Simulation summary

| Crystal | System | Theory | Remark | Result |
|---|---|---|---|---|
| a-In–Ga–Zn–O with cation ratio In:Ga:Zn = 1:2:1 | O atom (bonded to 2 In, 1 Ga and 1 Zn; to 2 In and 1 Ga without the defect; 3.93 Å from the defect) at an O vacancy holding two H (charge +2; as one H on metal and a hydroxyl; the missing O was bonded to 2 In, 1 Ga and 1 Zn; nearest metals Zn at 2.0 Å, Ga at 2.1 Å, In at 2.5 Å, In at 2.9 Å and Ga at 3.2 Å) | LAK on r²SCAN geometries | such values missed their lab check; a learned potential made the glass | ¹⁷O NMR quadrupolar coupling parameter C_Q 3.46 MHz |
| a-In–Ga–Zn–O with cation ratio In:Ga:Zn = 2:3:1 | O atom (bonded to 1 In, 1 Ga and 1 Zn at 1.80 to 2.13 Å), non-defective cell, melt-quench realization 1 | DFT (r2SCAN) | such values missed their lab check; a learned potential made the glass | ¹⁷O NMR quadrupolar coupling parameter C_Q -5.07 MHz; η (EFG) 0.42 |
| a-In–Ga–Zn–O with cation ratio In:Ga:Zn = 2:1:1 | O atom (bonded to 4 In; 2.73 Å from the defect) at an O vacancy (charge 0; the missing O was bonded to 3 In and 1 Zn; nearest metals Zn at 1.8 Å, In at 1.9 Å, In at 2.1 Å, In at 2.2 Å and In at 3.6 Å) | LAK on r²SCAN geometries | such values missed their lab check; a learned potential made the glass; includes a lasting rearrangement of the glass | ¹⁷O NMR quadrupolar coupling parameter C_Q 3.95 MHz |
| reduced-density amorphous InGaZnO₄ (ρ = 5.53 g cm⁻³) | O atom (bonded to 3 In at 2.08 to 2.22 Å), non-defective cell, melt-quench realization 5 | r²SCAN with semicore states | such values missed their lab check; a learned potential made the glass | ¹⁷O NMR quadrupolar coupling parameter C_Q 2.17 MHz |